Computed values

According to r2SCAN+rVV10, the band of the Ir-C stretch of CH2 bonded to C and Ir (one mode per cell) at the reacting site after the step Ru(EtCp)2 → C14H17Ru* + H* (Ru(EtCp)2 dissociates at a C-H bond of an ethyl's CH3) on Ir(111) with 0.25 ML of O in fcc hollows, (2×2) (lateral cell size 1.0 nm²) (remark: such values missed their lab check in r2SCAN+rVV10; the product may have lower forms) has a harmonic frequency of 548 1/cm.
According to r2SCAN+rVV10, F_Se in free-standing puckered monolayer GeSe (remark: the same atoms are lower as another defect; such values missed their lab check) has an E(0/−) - E_VBM of 0.76 eV, an E_CBM - E(0/−) of 0.85 eV and a (0/-1) transition level referenced to vacuum of -4.23 eV.
At the ωB97M(2) with measured sublimation enthalpies and rev-vdW-DF2's formation energy of the solid level, the reaction Co(iPr-dad)2(g) + Si2H6(g) → CoSi2(s) + 4 CH3CCH(g) + 4 HCN(g) + 9 H2(g) (iPr-dad: 1,4-diisopropyl-1,4-diazabutadiene) (remark: the same calculation in ωB97M-V missed its lab check) shows a ΔrH(298 K) of 11.69 eV.
At the r2SCAN+rVV10 level, a free-standing (0001) film of 6 cation layers cut from wurtzite (P63mc) ZnO (2×2 cell, with 3 × (OH⁻ added on the positive face and H⁺ added on the negative face) per 36 Å² cell) (remark: not checked against measurements; unsure, as the film's gap is nearly or fully closed in r2SCAN+rVV10; sensitive to the arrangement of H) shows a vacuum level of the positively polarized surface relative to the negatively polarized surface of 2.04 eV.
According to HSE06-D3(BJ)//r2SCAN+rVV10, the ligand transfer F* + Zn(C2H5)2 → C2H5* + ZnF(C2H5), which hands C2H5 to a top Zr atom (originally bonded to 5 F and 3 O) on fluorinated monoclinic ZrO2(-111), with 18.0 F per nm² (1.33 nm² cell) (remark: not checked against measurements; the starting site has a lower form; the surface is metastable, as it has a lower form) has an adsorption energy of the unreacted molecule (negative = exothermic) of -0.65 eV, an energy of the separated products relative to the separated reactants of 0.89 eV, a reaction energy from the separated reactants to the adsorbed products, before desorption of -0.14 eV and an energy to desorb the gaseous product of 1.03 eV.
According to rev-vdW-DF2//r2SCAN+rVV10, a neutral Sb atom on N's site in clean (10-10)-oriented GaN surface (1.32 nm² slab cell) (remark: r2SCAN+rVV10 missed its lab check; includes a rearrangement of the surface) has a 6th-to-2nd-layer segregation energy, negative when segregation is favoured of -3.77 eV and an E_seg (layer 6 → layer 3), negative if favorable of -0.74 eV.
At the r2SCAN level, Si on As's site next to interstitial H in cubic BAs (F-43m) (charge 0, Cs symmetry, local vibrational mode: the 5th highest of 9, mostly of atoms other than the defect's H and Si) (remark: may lie within the host's longitudinal optical band) shows an isotopic shift of the harmonic frequency on replacing ¹¹B with ¹⁰B at one site 2.00 Å from the Si atom of the defect of 9.5 1/cm.
At the ωB97X-D3(BJ) level, the gas-phase ligand exchange Hf(N(CH3)2)3Cp + AlH3 → HfH(N(CH3)2)3 + AlH2Cp shows an entropy of the singlet transition state for step 1 of 2 relative to the separated reactants at 298 K and 1 bar of -166.0 J/(mol K) and a change in zero-point energy from the free reactants to the transition state of step 1 of 2 on the singlet surface of 10.2 kJ/mol.